First-principles data

1. Pd2In (Pnma), (100)-oriented single crystal, current in the (100) plane at 90° to [010], completely diffuse boundary scattering at the surfaces: r²SCAN + a Boltzmann size-effect model (remark: not checked against measurements; its bulk resistivity comes from a calculation that missed its lab check) resistivity at 295 K for a film thickness of 5 nm 15.5 uOhm cm, resistivity at 295 K for a film thickness of 10 nm 11.3 uOhm cm, resistivity at 295 K for a film thickness of 20 nm 9.12 uOhm cm
2. Nb5B6 (Cmmm), top-surface normal (101), J in the surface plane, J ⊥ [10-1], single crystal, p = 0, b > a setting: r²SCAN + a Boltzmann size-effect model (remark: not checked against measurements; its bulk resistivity comes from a calculation that missed its lab check) resistivity at 295 K for a film thickness of 5 nm 22.3 uOhm cm, resistivity at 295 K for a film thickness of 10 nm 17.3 uOhm cm, resistivity at 295 K for a film thickness of 20 nm 14.7 uOhm cm
3. Ni3Sn4 (C2/m), orientation-averaged, single crystal, diffuse surface scattering (p = 0): r²SCAN + SOC + a Boltzmann size-effect model (remark: not checked against measurements; its bulk resistivity comes from a calculation that missed its lab check) resistivity at 295 K for a film thickness of 5 nm 32.6 uOhm cm, resistivity at 295 K for a film thickness of 10 nm 24.5 uOhm cm, resistivity at 295 K for a film thickness of 20 nm 20.1 uOhm cm, resistivity at 295 K for a film thickness of 50 nm 17.5 uOhm cm
4. Lu2Ni2In (Cmmm), (110) top surface, current in that plane and perpendicular to [001], single crystal with fully diffuse surfaces, with the a axis shorter than b: r²SCAN + a Boltzmann size-effect model (remark: not checked against measurements; its bulk resistivity comes from a calculation that missed its lab check) resistivity at 295 K for a film thickness of 5 nm 60.0 uOhm cm, resistivity at 295 K for a film thickness of 10 nm 46.5 uOhm cm, resistivity at 295 K for a film thickness of 20 nm 39.4 uOhm cm